Calculated properties

According to DFT (r2SCAN), W2Ta3Ni (Cm) has a density of states within about 0.2 eV of the Fermi level of 0.764 states/eV per atom.
At the MACE-MPA-0 (machine-learned potential) level, UPtSb (P63/mmc) shows a shear modulus (Hill average) of 23.56 GPa, a Young's modulus (Hill average) of 66.12 GPa, an elastic constant C11 of 144.5 GPa, an elastic constant C12 of 121.6 GPa, an elastic constant C13 of 92.81 GPa and an elastic constant C33 of 133.1 GPa.
At the GFN1-xTB (tight binding) level, GeBi6Te10 (R-3m) (-1.2% biaxial strain in the (0001) plane) shows a volume of 29 Å³/atom.
At the DFT (r2SCAN) level, ordered Ba0.5Ca0.5Se0.5Te0.5 (R3m) shows a mean electron effective mass of 0.40 m_e.
At the DFT (PBEsol) level, TiNbN (P4/nmm) shows a bulk modulus of 234 GPa.
According to DFT-LDA, LiYbAu2P2 (P-3m1) (in the unit cell of LiYbCu2P2) (remark: doubtful: differences from other cells or methods may come from unequal k-meshes, smearings or other settings) has a density of states within about 0.2 eV of the Fermi level of 0.081 states/eV per atom.
According to SevenNet-l3i5 (machine-learned potential), LiYbAg2Sb2 (P-3m1) ((0001) in-plane biaxial strain of +1.5%) has an energy relative to the unstrained cell of 2.755 meV/atom and a mean in-plane stress, positive in tension of 1.252 GPa.
At the MACE-MPA-0 (machine-learned potential) level, CoPtPd2 (Pmm2) shows a shear modulus (Hill average) of 71.28 GPa, a Young's modulus (Hill average) of 190.1 GPa, a Poisson's ratio (Hill average) of 0.334, a longitudinal speed of sound in a polycrystal of 4.628 km/s, a transverse speed of sound in a polycrystal of 2.312 km/s and an elastic Debye temperature of 316.4 K.
According to DFT-LDA, W3Mo2 (Fmmm) (+0.75% uniaxial strain along [001]) has a density of states within about 0.2 eV of the Fermi level of 0.541 states/eV per atom and a uniaxial stress, positive in tension of 2.796 GPa.
At the SCAN+rVV10 level, BiPSe3 (P21/m) shows a formation energy of 0.0 eV/atom.
At the rVV10 level, C10H4As2S2 (P21/c) shows a volume of 13 Å³/atom.
According to MACE-MPA-0 (machine-learned potential), Co3PdPtNi3 (Fmmm) has a volume of 12 Å³/atom.